## RhHg<sub>2</sub> in P4/mmm, #123
hybrid DFT (HSE06) results
density of states N(E) averaged over approximately E<sub>F</sub> ± 0.4 eV: 0.291 states/eV per atom

## Co<sub>4</sub>InO<sub>8</sub>(001) surface in F-43m, #216, 8.1 Å film
DFT (r2SCAN) results
mean NN distance: 1.871 Å
film thickness measured between the outermost atomic centers: 6.337 Å
minimum distance between any two atoms: 1.810 Å

## ordered GaAs<sub>0.25</sub>Sb<sub>0.75</sub> in P-4m2, #115, neutral copper at an interstitial site (Cu<sub>i</sub>), 32-atom cell, from the pure elements
BEEF-vdW results
remark: doubtful: it includes the strain energy of another functional's geometry
defect formation energy: 1.66 eV

## Ta<sub>3</sub>VW<sub>2</sub>(110) surface in P4/mmm, #123, 9.0 Å film
SOGGA results
remark: doubtful: it includes the strain energy of another functional's geometry
E<sub>surf</sub>: 3.09 J m-2

## V<sub>4</sub>Mo<sub>5</sub> in C2/m, #12, neutral vacancy on the molybdenum sublattice (v<sub>Mo</sub>) (site 2 of 3), 36-atom cell
GAM results
density of states N(E) averaged over approximately E<sub>F</sub> ± 0.4 eV: 0.858 states/eV per atom

## CdSnTe2 in P4/mmm
MACE-MPA-0 (machine-learned potential) results
Θ<sub>D</sub> (elastic): 182.6 K

## NiIn<sub>2</sub>Te<sub>4</sub> in I-4, #82, neutral tellurium-on-indium antisite defect (Te<sub>In</sub>) (site 1 of 2), 35-atom cell, from the pure elements
PET-OMat-S (machine-learned potential) results
defect formation energy: 1.15 eV

## LaGa<sub>4</sub>Al in Cmcm, #63
DFT-PBEsol results
V/N: 19.7 A^3/atom